a self-standing TiO2(001) film of 6 cationic layers derived from the bulk brookite structure (indexed on a 9.2 × 5.4 × 5.1 Å cell, with 3 H2O taken up on each face per 50 Å² cell) was studied in PBEsol on r²SCAN+rVV10 geometries (remark: not checked against measurements; these methods wrongly put other TiO2 phases below rutile), where its E_rel (refs. bulk P42/mnm rutile and free H2O, 0 K) equals -52.5 meV per cation and its energy of the bulk counterpart above bulk rutile (P42/mnm) equals -41.9 meV per cation.